First-principles data

At the HSEsol level, cubic Cs$_{16}$IF$_{15}$ (space group Fm-3m) shows a formation energy of -2.54 eV per atom.
At the HSEsol level, orthorhombic Sn$_{2}$Te$_{2}$Se (space group Pnma) shows a formation energy of -0.25 eV per atom.
At the r2SCAN level, hexagonal Ti$_{10}$Ga$_{3}$Sb$_{3}$ (space group P-62m) shows a formation energy of -0.54 eV per atom.
At the r2SCAN level, orthorhombic GdInO$_{3}$ shows a formation energy of -2.77 eV per atom.
According to r2SCAN, rhombohedral Zr$_{8}$C$_{5}$ (space group R-3m) has a formation energy of -0.83 eV per atom.
According to r2SCAN, CaMg4Zn (space group P63/mmc) has a formation energy of -0.10 eV per atom.
According to r²SCAN+rVV10, L12 PdCu3 (space group Pm-3m) has a formation energy of -0.10 eV per atom.
According to rev-vdW-DF2, InSbS3 (space group Cmc21) has a formation energy of -0.42 eV per atom.
According to r²SCAN+rVV10, tetragonal KLiF$_{2}$ (space group P4/nmm) has a formation energy of -3.08 eV per atom.
According to r2SCAN, cubic Ni$_{7}$O$_{8}$ (space group Fm-3m) has a formation energy of -1.16 eV per atom.
At the r²SCAN+rVV10 level, orthorhombic LuMgCrS$_{4}$ (space group Imma) shows a formation energy of -1.66 eV per atom.
According to vdW-DF3-opt2, monoclinic TaTeS (space group P2$_{1}$/m) has a formation energy of -0.73 eV per atom.
At the r2SCAN level, tetragonal ZrGeO$_{4}$ (space group P-42$_{1}$m) shows a formation energy of -2.65 eV per atom.
At the r2SCAN level, cubic CeB$_{6}$ (space group Pm-3m) shows a formation energy of -0.58 eV per atom. When it is measured, the formation enthalpy is -81 kcal/mol, or -0.502 eV/atom (298 K).
According to r2SCAN, orthorhombic Zr$_{3}$AsO (space group Cmcm) has a formation energy of -1.74 eV per atom.
According to HSE06, CaIn2O4 (space group Fd-3m) has a formation energy of -2.04 eV per atom.
According to r2SCAN, hexagonal NaHf$_{3}$N$_{4}$ (space group P6$_{3}$/mmc) has a formation energy of -1.72 eV per atom.
At the r2SCAN level, cubic Eu$_{2}$Ru$_{2}$O$_{7}$ (space group Fd-3m) shows a formation energy of -2.16 eV per atom.
At the r2SCAN level, orthorhombic Ti$_{3}$B$_{4}$ (space group Immm) shows a formation energy of -0.99 eV per atom.
According to r2SCAN, scheelite-type BaMoO$_{4}$ has a formation energy of -2.77 eV per atom. In experiments on it, the formation enthalpy is -370 kcal/mol, or -2.67 eV/atom (298 K).
According to r2SCAN, BaLa2MnO5 (space group P4/mbm) has a formation energy of -3.13 eV per atom.
According to r²SCAN+rVV10, tetragonal Sr$_{2}$Ca$_{2}$As$_{2}$O (space group I4/mmm) has a formation energy of -2.01 eV per atom.
At the r2SCAN level, orthorhombic MoCoAs (space group Pnma) shows a formation energy of -0.12 eV per atom.
At the r2SCAN level, hexagonal PbY$_{3}$N$_{2}$ (space group P6$_{3}$/mmc) shows a formation energy of -1.51 eV per atom.